Simulation summary

- Cs2InCrF6 (Fm-3m): r2SCAN+U fluorine electric field gradient (Vzz) 8.28 ×10²¹ V/m², EFG asymmetry parameter η at the F site 0.00